A Zn atom (neighbours O at 1.90, 1.93 and 1.98 Å; nearest metal Ga at 3.08 Å; 2.06 Å from the defect) at an O vacancy (charge +1; the missing O was bonded to 1 Ga and 3 Zn; nearest metals Ga at 1.6 Å, Zn at 2.0 Å, Zn at 2.1 Å, Zn at 2.3 Å and Zn at 3.3 Å) in amorphous phase of In-Ga-Zn-O with 1:1:2 cation stoichiometry was studied in r2SCAN meta-GGA (remark: a learned potential made the glass; this form is never the stable one in HSE06), where its spin-up minus spin-down s-electron count in the atomic PAW sphere equals 0.007 electrons, its l = 1 projected spin population in the atom's PAW augmentation sphere equals 0.016 electrons and its d spin density integrated over the atom's PAW sphere equals 0.010 electrons.
Within HSE06 ΔSCF on r2SCAN+rVV10 geometries, a C atom (in C9H24N3Zr; bonded to 3 H and C; one of 3 alike) of the adsorbed product of the step O-H* + Zr(NEtMe)4 → O-Zr(NEtMe)3* + HNEtMe on α-cristobalite SiO2 (101) with silanol number α_OH = 4.9 nm⁻² (single silanols) (at a coverage of 0.61/nm²) (remark: its lab check passed, but had no case like this; the product may have lower forms) is found to have a C 1s core ionization energy (relative to the vacuum level of the surface with no adsorbate, calibrated using one experimental peak) of 290.08 eV.
Within ωB97M-V//ωB97X-D3(BJ), the gas-phase dissociation SiF2(OiPr)⁻ → SiF2⁻ + OiPr (remark: not checked against measurements) is found to have a dissociation energy at 0 K of 4.70 eV.
The band of the Si-H stretch of SiH bonded to three Si (2 modes per cell) at the reacting site before the step SiH2CH3* → SiH* + CH4(g) (at two bonded surface atoms (Si-SiH2CH3 and Si-H)) on otherwise hydrogen-terminated Si(110) surface (cell area 1.3 nm²) was studied in r2SCAN+rVV10, where its average length of the bonds undergoing the stretching vibration equals 1.494 Å and its axial component of the bond's Cartesian interatomic force constant equals 15.9 eV/Å².
Within HSE06 on r2SCAN geometries, an In atom (bonded to 5 O at 2.11 to 2.25 Å) in InGaZnO4 (amorphous, low density, 5.24 g/cm³) (quenched sample no. 2, free of defects) (remark: such values missed their lab check, which had only other elements; a learned potential made the glass; the sign means little, as η is near 1) is found to have a nuclear quadrupole interaction constant C_Q(¹¹⁵In) of 244 MHz.
a single gas-phase pair of neutral Hf and Pb atoms (lowest-energy electronic solution found, head-on encounter, energy as E_CM) was studied in scalar-relativistic CCSD(T) (remark: not checked against measurements), where its distance of closest approach at 300 eV equals 1.026 Å.
Within HSE06 hybrid DFT, tetragonal Hf0.5Zr0.5O2 in P42/nmc with Si at 6.25% of the cation sites and uncompensated O vacancies at 3.12% of the O sites (zero stress, one Hf15Zr15Si2O62 special quasirandom structure (SQS)) (remark: the same calculation in r2SCAN+rVV10 missed its lab check; the tetragonal cell is distorted, and is tetragonal only on average) is found to have an ε_r^S (static, mean) of 30.2, a smallest principal component of the clamped static dielectric tensor of 18.8, a second-largest principal static permittivity at constant strain of 32.1 and a largest principal static dielectric constant at fixed strain of 39.7.
Within ωB97X-D3(BJ), gaseous nPrSH⁺ (doublet, cation of: 1-propanethiol) is found to have a q_Hirshfeld(CH3 group) of 0.09 e, a Hirshfeld q_min(CH2) of 0.09 e, a highest sum of Hirshfeld atomic charges within one CH2 group of 0.17 e, a q_Hirshfeld(SH group) of 0.65 e, a Hirshfeld ρ_s(CH3 group) of 0.03 and a minimum Hirshfeld spin population on a single CH2 group of 0.03.
Randomly located carbon interstitial defects (C_i) in nickel monoaluminide (Pm-3m) (concentration of 6.1 per 100 lattice sites, starting from the MLIP-selected site) was studied in DFT (PBEsol) (remark: the interstitials may not be on their most stable site; many interstitials left their starting site), where its RMS atomic displacement from lattice sites equals 0.19 Å, its largest principal strain against the perfect crystal at equal volume (in any cell, uncertain by up to 2 points) equals 2.2 %, its mean number of aluminum neighbours around an interstitial equals 3.9 and its mean number of nickel neighbours around an interstitial equals 2.1.
Within optB88-vdW on rev-vdW-DF2 geometries, an ordered monolayer of the phosphonic acid C11H23O3P (R-PO(OH)2 → RPO3H* + ½ H2, R = undec-10-enyl) on (111) face of bare copper (Γ = 3.64 molecules nm⁻², 1/cell) (remark: not checked against measurements; noisy by about 0.05 eV) is found to have a work function of the bare surface of 5.08 eV.
An O atom (bonded to 2 Si at 1.62 to 1.70 Å with an angle of 129°; 3.3 Å from the defect's centre; 1.1 Å into the amorphous SiO2 from the Si/SiO2 interface at the channel's lower face) at a Si dangling bond (backed by three Si) (charge -1; 0.3 Å into the Si from the Si/SiO2 interface at the channel's lower face) in a stack of HfO2/SiO2 on Si(001) (model 2) was studied in HSE06 ΔSCF (remark: atoms' shifts narrowly missed their lab check; one small model of the interface), where its O 1s chemical shift relative to the same atom in the absence of the defect equals -0.59 eV.
Within ωB97M-V//r2SCAN+rVV10, S* on β-Si3N4(0001) covered with 6.0 NH2 and 6.0 NH per nm² (coverage 0.67 per nm², reacted: NSH2 (with NH2 from the surface, on Si)) (remark: not checked against measurements; other products may be lower) is found to have a reactive adsorption energy relative to the gas-phase molecule (negative = exothermic) of -2.00 eV.
Within transition-state theory on r2SCAN+rVV10, the reaction SiHCl3(g) → SiCl3* + H* (dissociative adsorption; SiCl3 goes to the C atom and H to the Si atom) at an atom of a step's edge and the lower terrace's nearest (bare C and bare Si) on otherwise H-terminated 4H-SiC(0001) with bilayer steps (2.62 nm² surface cell) (remark: this method missed its lab check on barriers) is found to have a log10 r (r in s⁻¹ per free site), from the gas phase at 1 Torr and 1100 °C of 1.6, a log10 r (r in s⁻¹ per free site), from the gas phase at 1 Torr and 1350 °C of 1.6, a log10 r (r in s⁻¹ per free site), from the gas phase at 1 Torr and 1600 °C of 1.7 and a log10 of the rate coefficient in s⁻¹ for crossing the barrier out of the adsorbed state at 1100 °C of 10.8.
the reaction 1/2 [RuF5]2(g) + 5/2 N2H4(g) → Ru(s) + 5/2 NHNH(g) + 5 HF(g) was studied in rev-vdW-DF2 (remark: this method missed its lab check, putting depositions too far uphill), where its electronic reaction energy ΔE_r equals -0.10 eV, its Gibbs reaction energy at 200 °C, all gases at 1 bar each equals -3.58 eV, its Gibbs reaction energy at 300 °C, all gases at 1 bar each equals -4.21 eV and its Gibbs reaction energy at 400 °C, all gases at 1 bar each equals -4.85 eV.
Al8Mo3 (C2/m) (J ∥ [100] on (010), single crystal, Fuchs-Sondheimer-type diffuse surfaces with p = 0) was studied in r2SCAN + a Boltzmann size-effect model (remark: not checked against measurements; its bulk resistivity comes from a calculation that missed its lab check; it has a gap in HSE06, so may be no metal), where its film resistivity ρ at t = 5 nm, T = 295 K equals 490 μΩ·cm, its film resistivity ρ at t = 10 nm, T = 295 K equals 358 μΩ·cm and its film resistivity ρ at t = 20 nm, T = 295 K equals 278 μΩ·cm.
the gas-phase dissociative electron attachment e⁻ + Nb(NtBu)(NEt2)3 → Nb(NtBu)(NEt2)2 + NEt2⁻ was studied in r2SCAN-D4//ωB97X-D3(BJ) (remark: not checked against measurements), where its thermodynamic energy threshold E_thr at 0 K equals 2.73 eV.